Computed values

magnesium aluminate (MgAl2O4) (space group Cmcm, orthorhombic), substitutional tellurium on the aluminum site (TeAl), sublattice concentration 1/12 by r2SCAN -> net spin moment of the cell 1 μB
delafossite CuYO2 (space group R-3m, rhombohedral), substitutional cadmium on the yttrium site (CdY), sublattice concentration 1/7 by PBEsol -> net spin moment of the cell 1 μB, largest spin moment on one atom 0.103 μB
rhombohedral indium oxide, substitutional palladium on the indium site (PdIn), sublattice concentration 1/12 by r2SCAN-L -> net spin moment of the cell 0.960 μB, largest spin moment on one atom 0.592 μB
Ga2S2Te (space group I41md), Ta substituting for Ga, 1 in 16 by MS-B86bl -> net spin moment of the cell 2 μB, largest spin moment on one atom 1.144 μB
PtRh2Ir (space group P4/mmm, tetragonal), substitutional manganese on the rhodium site (MnRh), sublattice concentration 1/16 by HSE06 (remark: doubtful) -> net spin moment of the cell 0.005 μB
triclinic copper tungstate, substitutional rhenium on the copper site (ReCu), sublattice concentration 1/4 by AK13 (remark: not the ground state) -> net spin moment of the cell 4 μB, largest spin moment on one atom 2.614 μB
ZnCd4Se2Te3 (space group C2, monoclinic), substitutional antimony on the tellurium site (SbTe) (site 3 of 3), sublattice concentration 1/9 by LDA (remark: doubtful) -> net spin moment of the cell 0.003 μB, largest spin moment on one atom 0.001 μB
ScCs2Cl5 (space group P4/mmm, tetragonal), substitutional magnesium on the scandium site (MgSc), sublattice concentration 1/4 by PBEsol (remark: doubtful: the moment doesn't fit the electron count, so bands are partly filled on this k-mesh) -> net spin moment of the cell 0.796 μB, largest spin moment on one atom 0.120 μB